{"compound": "amorphous InGaZnO4", "system": "O atom (of a hydroxyl; neighbours Zn at 2.00 Å (which has 5 O), Zn at 2.07 Å (4 O), In at 2.16 Å (6 O); H at 0.994 Å; 0.99 Å from the defect) at interstitial H (charge +1; as a hydroxyl; nearest metals Zn at 2.3 Å, Zn at 2.4 Å, Zn at 2.5 Å, In at 2.5 Å and In at 2.7 Å)", "method": "r²SCAN with a full core hole", "remark": "such values missed their lab check; a learned potential made the glass", "E_onset(with defect) − E_onset(without defect) for the same atom's O K-edge absorption [eV]": 2.18, "shift in the center of gravity of the O K-edge absorption relative to the same atom without the defect [eV]": 1.10}